[LDA] PoCl2 (Fm-3m): energy of formation = -0.30 eV/atom